Task: estimate the r²SCAN result for Al on Zn's site next to Li on Zn's site in zinc-blende ZnSe in F-43m (charge 0, atom: Se with 1 Al at 2.37 Å, 2 Zn at 2.46 Å and 1 Li at 2.51 Å, 2.4 Å from the defect).
Answer: Se Bader charge q (ground state) -1.16 e and change in Se Bader charge relative to the perfect crystal -0.36 e

Q: What does r²SCAN give for an O atom (bonded to 1 In and 2 Ga; to 3 Ga without the defect; 2.86 Å from the defect) at an O vacancy (charge +2; the missing O was bonded to 1 In and 2 Ga; nearest metals In at 1.8 Å, Ga at 2.2 Å, Ga at 2.5 Å, In at 3.2 Å and Ga at 3.5 Å) in amorphous In-Ga-Zn-O (In:Ga:Zn = 1:4:1) (remark: not checked against measurements; a learned potential made the glass; includes a lasting rearrangement of the glass; without the cell's charged background, about 0.2 eV higher per unit of positive charge; with the core hole its sign may differ)?
A: The O 1s binding energy shift in the initial-state approximation, relative to the O mean in the pristine film is -0.06 eV and the initial-state O 1s core-level binding energy shift relative to the same atom in the defect-free structure is 0.45 eV.

Task: estimate the r²SCAN ΔSCF on r²SCAN+rVV10 geometries result for a Zr atom (in C9H17N2Zr; bonded to 2 N and 5 C, and to O of the surface) of the adsorbed product of the step O-H* + ZrCp(NMe2)3 → O-Zr(C5H5)(NMe2)2* + HNMe2 on hydroxylated cubic bixbyite In2O3(111) (3.4 bridging OH/nm²) (adsorbed at an areal density of 0.56/nm²) (remark: not checked against measurements; the product may have lower forms; less sure for a transition metal in a compound).
Answer: shift in Zr 3d5/2 binding energy from Zr bonded to 3 N and 5 C in gas-phase ZrCp(NMe2)3 -0.02 eV, initial-state part of the Zr 3d5/2 shift (relative to Zr bonded to 3 N and 5 C in gaseous ZrCp(NMe2)3) 0.75 eV and final-state (screening) part of the Zr 3d5/2 shift (relative to Zr bonded to 3 N and 5 C in gaseous ZrCp(NMe2)3) -0.77 eV

Q: What does rev-vdW-DF2 give for RhH(CO)4 adsorbed on Rh(111) precovered with 6.0 NH per nm² (1.01 nm² cell) (remark: this method missed its lab check on clean surfaces; a bond is so stretched that an adsorbate may be little more than its pieces; the layer rearranges into a higher form than its reference, and a lower one may exist; an adsorbed state may be short-lived; it may split as it lands)?
A: The Ead (negative = bound) is -2.93 eV and the weakening of adsorption relative to the clean surface (positive if weaker) is 0.81 eV.

Task: estimate the DD-PBE0 on HSE06 geometries result for a Mo_Ti center in rutile titanium dioxide in P42/mnm (charge 0, spin 1, about C2h symmetry, nucleus: O with 2 Ti at 1.89 to 1.95 Å and 1 Mo at 2.05 Å, 2.05 Å from the atom with the most spin, mean of 2 alike) (remark: the sign means little, as η is near 1).
Answer: ¹⁷O quadrupole coupling constant 1.88 MHz

Task: estimate the HSE06-D3(BJ)//r²SCAN+rVV10 result for the reaction OH* + H2O2 → OOH* + H2O (surface group's replacement) on hydroxylated rutile SnO2(110), with 4.7 terminal OH and 4.7 bridging OH per nm² (1.29 nm² cell) (remark: not checked against measurements; a lower path may exist; sensitive to the slab's thickness).
Answer: Ea from the adsorbed state 1.25 eV, ETS − E(separated reactants) 0.64 eV and reverse barrier height with respect to the products in their adsorbed state 1.13 eV

Q: What does PBEsol on HSE06 geometries give for the H_i–Hf_Al complex in θ-alumina (charge +1, spin 1/2, on the Al site with 6 O at a mean 1.93 Å, about Cs symmetry, nucleus: O with 1 H at 1.09 Å and 3 Al at 1.83 to 2.01 Å, 1.09 Å from the atom with the most spin) (remark: this charge is never the stable one)?
A: The isotropic part of the ¹⁷O hyperfine tensor is -159 MHz, the anisotropic ¹⁷O hyperfine coupling constant b (A∥ = a + 2b) is -18.6 MHz, the ¹⁷O quadrupole coupling constant is -3.55 MHz and the integrated spin magnetization in the atom's Voronoi volume is 0.115 electrons.

Task: estimate the DD-r²SCAN result for the Zn_Si–Se_Si complex in c-silicon (charge-state-specific ground-state geometry).
Answer: lowest eigenvalue of the elastic dipole tensor in charge state 0 (positive for lattice expansion) 3.0 eV, middle principal value of the elastic dipole tensor Pij at q = 0 (positive = expands the crystal) 3.9 eV and elastic dipole tensor, max. principal value (q = 0, > 0 for expansion) 3.9 eV

Q: What does PBEsol on HSE06 geometries give for a Ni_Ti center in tetragonal strontium titanate in I4/mcm (charge -1, spin 1/2, about C1 symmetry, nucleus: O with 1 Ni at 1.92 Å, 1 Ti at 1.92 Å and 4 Sr at 2.66 to 2.79 Å, 1.92 Å from the atom with the most spin) (remark: some of the distortion may be the host's own)?
A: The isotropic part of the ¹⁷O hyperfine tensor is -12.1 MHz, the anisotropic ¹⁷O hyperfine coupling constant b (A∥ = a + 2b) is -1.27 MHz, the ¹⁷O quadrupole coupling constant is -4.94 MHz and the integrated spin magnetization in the atom's Voronoi volume is 0.003 electrons.

Task: estimate the GGA-PBEsol result for the band of the twist of CH2 bonded to Al and C (mixed with the rock of CH3 bonded to C; one mode per cell) at the reacting site after the step O-H* + AlEt3 → O-AlEt2* + C2H6 on hydroxylated monoclinic HfO2(-111), with 2.3 terminal OH and 2.3 bridging OH per nm² (1.3 nm² cell) (remark: such values missed their lab check in r2SCAN+rVV10; the product may have lower forms).
Answer: ν̃_harm 1200 cm⁻¹

Q: What does r²SCAN+rVV10 give for a free-standing ZrO2 slab (parent phase: monoclinic P21/c, orientation: (-111), cation layers: 6) (Ba-doped in the top cation layer, 1 Ba on Zr sites and 1 oxygen vacancy per 44 Å², unpassivated) (remark: this method missed its lab check)?
A: The ΔE(Ba, middle → segregated site), negative if favorable is -2.892 eV per Ba.

Task: estimate the LAK on r²SCAN geometries result for an O atom (bonded to 4 In; 2.97 Å from the defect) at interstitial H (charge -1; as a hydroxyl; nearest metals In at 2.6 Å, In at 2.7 Å, In at 2.7 Å, In at 3.0 Å and In at 3.1 Å) in amorphous In-Zn mixed oxide with a molar In-to-Zn ratio of 5:1 (remark: such values missed their lab check; a learned potential made the glass; it may ionize in a larger cell; metals trap two of the electrons, and in HSE06 such forms are almost never as stable as charge +1; includes a lasting rearrangement of the glass).
Answer: NQCC C_Q for ¹⁷O -1.86 MHz